DFT results

[r2SCAN] monoclinic YCuAl11 (C2/m, monoclinic): interband imaginary permittivity ε″ at 3 eV = 12, interband imaginary permittivity ε″ at 5 eV = 3.7
[r2SCAN] hexagonal YThAl6 (P-6m2, hexagonal): interband imaginary permittivity ε″ at 0.5 eV = 55, interband imaginary permittivity ε″ at 0.75 eV = 49, interband imaginary permittivity ε″ at 1 eV = 51, interband imaginary permittivity ε″ at 1.25 eV = 57, interband imaginary permittivity ε″ at 1.5 eV = 42, interband imaginary permittivity ε″ at 2 eV = 39
[r2SCAN] Hf2Pd2In (P4/mbm): interband imaginary permittivity ε″ at 3 eV = 14, interband imaginary permittivity ε″ at 5 eV = 10
[r2SCAN] orthorhombic HfNiGe (Pnma, orthorhombic): interband imaginary permittivity ε″ at 3 eV = 14, interband imaginary permittivity ε″ at 5 eV = 9.6
[r2SCAN] ScFe4B (P6/mmm): interband imaginary permittivity ε″ at 3 eV = 15, interband imaginary permittivity ε″ at 5 eV = 7.9
[r2SCAN] monoclinic Ba2InGe3 (Cm, monoclinic): interband imaginary permittivity ε″ at 3 eV = 16, interband imaginary permittivity ε″ at 5 eV = 8.0
[r2SCAN] tetragonal Y2MgNi2 (P4/mbm, tetragonal): interband imaginary permittivity ε″ at 0.5 eV = 92, interband imaginary permittivity ε″ at 0.75 eV = 50, interband imaginary permittivity ε″ at 1 eV = 44, interband imaginary permittivity ε″ at 1.25 eV = 34, interband imaginary permittivity ε″ at 1.5 eV = 27, interband imaginary permittivity ε″ at 2 eV = 17
[r2SCAN] tetragonal PtZnGa (P4/nmm, tetragonal): interband imaginary permittivity ε″ at 0.5 eV = 28, interband imaginary permittivity ε″ at 0.75 eV = 36, interband imaginary permittivity ε″ at 1 eV = 37, interband imaginary permittivity ε″ at 1.25 eV = 32, interband imaginary permittivity ε″ at 1.5 eV = 23, interband imaginary permittivity ε″ at 2 eV = 8.4
[r2SCAN] orthorhombic TaB (Cmcm, orthorhombic): interband imaginary permittivity ε″ at 0.5 eV = 30, interband imaginary permittivity ε″ at 0.75 eV = 35, interband imaginary permittivity ε″ at 1 eV = 34, interband imaginary permittivity ε″ at 1.25 eV = 31, interband imaginary permittivity ε″ at 1.5 eV = 29, interband imaginary permittivity ε″ at 2 eV = 21
[r2SCAN] orthorhombic Sc2HfS4 (Cmmm, orthorhombic): interband imaginary permittivity ε″ at 0.5 eV = 7.0, interband imaginary permittivity ε″ at 0.75 eV = 2.5, interband imaginary permittivity ε″ at 1 eV = 5.2, interband imaginary permittivity ε″ at 1.25 eV = 5.9, interband imaginary permittivity ε″ at 1.5 eV = 3.9, interband imaginary permittivity ε″ at 2 eV = 1.6
[r2SCAN] cubic Sc2CoPt (Fm-3m, cubic): interband imaginary permittivity ε″ at 0.5 eV = 55, interband imaginary permittivity ε″ at 0.75 eV = 28, interband imaginary permittivity ε″ at 1 eV = 18, interband imaginary permittivity ε″ at 1.25 eV = 16, interband imaginary permittivity ε″ at 1.5 eV = 17, interband imaginary permittivity ε″ at 2 eV = 16
[r2SCAN] SrCaInN (Cmcm): interband imaginary permittivity ε″ at 0.5 eV = 62, interband imaginary permittivity ε″ at 0.75 eV = 11, interband imaginary permittivity ε″ at 1 eV = 6.2, interband imaginary permittivity ε″ at 1.25 eV = 5.1, interband imaginary permittivity ε″ at 1.5 eV = 4.8, interband imaginary permittivity ε″ at 2 eV = 10
[r2SCAN] tetragonal Sc2TiRh5B2 (P4/mbm, tetragonal): interband imaginary permittivity ε″ at 3 eV = 21, interband imaginary permittivity ε″ at 5 eV = 13
[r2SCAN] monoclinic YBC (C2/m, monoclinic): interband imaginary permittivity ε″ at 3 eV = 5.9, interband imaginary permittivity ε″ at 5 eV = 4.6
[r2SCAN] monoclinic Ca3ScHf2As6 (C2/m, monoclinic): interband imaginary permittivity ε″ at 3 eV = 5.7, interband imaginary permittivity ε″ at 5 eV = 11
[r2SCAN] YCu2Sb2 (Cmcm): interband imaginary permittivity ε″ at 0.5 eV = 57, interband imaginary permittivity ε″ at 0.75 eV = 41, interband imaginary permittivity ε″ at 1 eV = 28, interband imaginary permittivity ε″ at 1.25 eV = 21, interband imaginary permittivity ε″ at 1.5 eV = 14, interband imaginary permittivity ε″ at 2 eV = 19
[r2SCAN] Sr2Ca2Pd3 (C2/m): interband imaginary permittivity ε″ at 0.5 eV = 55, interband imaginary permittivity ε″ at 0.75 eV = 34, interband imaginary permittivity ε″ at 1 eV = 24, interband imaginary permittivity ε″ at 1.25 eV = 19, interband imaginary permittivity ε″ at 1.5 eV = 14, interband imaginary permittivity ε″ at 2 eV = 8.6
[r2SCAN] cubic HfTiW4 (F-43m, cubic): interband imaginary permittivity ε″ at 3 eV = 18, interband imaginary permittivity ε″ at 5 eV = 11
[r2SCAN] tetragonal Ca2TaIr4Ge3 (P-4m2, tetragonal): interband imaginary permittivity ε″ at 3 eV = 14, interband imaginary permittivity ε″ at 5 eV = 8.9
[r2SCAN] tetragonal YCo2Sb2 (I4/mmm, tetragonal): interband imaginary permittivity ε″ at 3 eV = 11, interband imaginary permittivity ε″ at 5 eV = 8.5
[r2SCAN] monoclinic Au3Ge2Sb2 (C2/m, monoclinic): interband imaginary permittivity ε″ at 0.5 eV = 74, interband imaginary permittivity ε″ at 0.75 eV = 59, interband imaginary permittivity ε″ at 1 eV = 41, interband imaginary permittivity ε″ at 1.25 eV = 34, interband imaginary permittivity ε″ at 1.5 eV = 30, interband imaginary permittivity ε″ at 2 eV = 23
[r2SCAN] orthorhombic YScNi2Al (Imm2, orthorhombic): interband imaginary permittivity ε″ at 0.5 eV = 67, interband imaginary permittivity ε″ at 0.75 eV = 45, interband imaginary permittivity ε″ at 1 eV = 30, interband imaginary permittivity ε″ at 1.25 eV = 25, interband imaginary permittivity ε″ at 1.5 eV = 20, interband imaginary permittivity ε″ at 2 eV = 16
[r2SCAN] Ti5GaAs2 (I4/mcm): interband imaginary permittivity ε″ at 0.5 eV = 67, interband imaginary permittivity ε″ at 0.75 eV = 52, interband imaginary permittivity ε″ at 1 eV = 39, interband imaginary permittivity ε″ at 1.25 eV = 25, interband imaginary permittivity ε″ at 1.5 eV = 24, interband imaginary permittivity ε″ at 2 eV = 17
[r2SCAN] cubic Sc2PdPt (Fm-3m, cubic): interband imaginary permittivity ε″ at 3 eV = 3.5, interband imaginary permittivity ε″ at 5 eV = 17
[r2SCAN] orthorhombic SrCuAs2 (Cmcm, orthorhombic): interband imaginary permittivity ε″ at 0.5 eV = 21, interband imaginary permittivity ε″ at 0.75 eV = 9.8, interband imaginary permittivity ε″ at 1 eV = 8.6, interband imaginary permittivity ε″ at 1.25 eV = 5.5, interband imaginary permittivity ε″ at 1.5 eV = 5.3, interband imaginary permittivity ε″ at 2 eV = 6.5
[r2SCAN] monoclinic BaPd3P2 (C2/m, monoclinic): interband imaginary permittivity ε″ at 0.5 eV = 70, interband imaginary permittivity ε″ at 0.75 eV = 44, interband imaginary permittivity ε″ at 1 eV = 34, interband imaginary permittivity ε″ at 1.25 eV = 25, interband imaginary permittivity ε″ at 1.5 eV = 17, interband imaginary permittivity ε″ at 2 eV = 10
[r2SCAN] orthorhombic Zr3TaN2 (Cmcm, orthorhombic): interband imaginary permittivity ε″ at 0.5 eV = 32, interband imaginary permittivity ε″ at 0.75 eV = 28, interband imaginary permittivity ε″ at 1 eV = 23, interband imaginary permittivity ε″ at 1.25 eV = 19, interband imaginary permittivity ε″ at 1.5 eV = 17, interband imaginary permittivity ε″ at 2 eV = 14
[r2SCAN] orthorhombic TmPdSn (Pnma, orthorhombic): interband imaginary permittivity ε″ at 0.5 eV = 32, interband imaginary permittivity ε″ at 0.75 eV = 16, interband imaginary permittivity ε″ at 1 eV = 18, interband imaginary permittivity ε″ at 1.25 eV = 19, interband imaginary permittivity ε″ at 1.5 eV = 17, interband imaginary permittivity ε″ at 2 eV = 14
[r2SCAN] tetragonal Sr2Ir4ZnGe3 (P-4m2, tetragonal): interband imaginary permittivity ε″ at 0.5 eV = 57, interband imaginary permittivity ε″ at 0.75 eV = 43, interband imaginary permittivity ε″ at 1 eV = 30, interband imaginary permittivity ε″ at 1.25 eV = 27, interband imaginary permittivity ε″ at 1.5 eV = 22, interband imaginary permittivity ε″ at 2 eV = 20
[r2SCAN] trigonal La2Ni4AlSi (P-3m1, trigonal): interband imaginary permittivity ε″ at 0.5 eV = 61, interband imaginary permittivity ε″ at 0.75 eV = 31, interband imaginary permittivity ε″ at 1 eV = 21, interband imaginary permittivity ε″ at 1.25 eV = 18, interband imaginary permittivity ε″ at 1.5 eV = 20, interband imaginary permittivity ε″ at 2 eV = 15
[r2SCAN] tetragonal VNi2Ru (I-4m2, tetragonal): interband imaginary permittivity ε″ at 0.5 eV = 101, interband imaginary permittivity ε″ at 0.75 eV = 55, interband imaginary permittivity ε″ at 1 eV = 45, interband imaginary permittivity ε″ at 1.25 eV = 44, interband imaginary permittivity ε″ at 1.5 eV = 43, interband imaginary permittivity ε″ at 2 eV = 45
[r2SCAN] cubic Sc4O (Pm-3m, cubic): interband imaginary permittivity ε″ at 0.5 eV = 26, interband imaginary permittivity ε″ at 0.75 eV = 32, interband imaginary permittivity ε″ at 1 eV = 24, interband imaginary permittivity ε″ at 1.25 eV = 21, interband imaginary permittivity ε″ at 1.5 eV = 19, interband imaginary permittivity ε″ at 2 eV = 15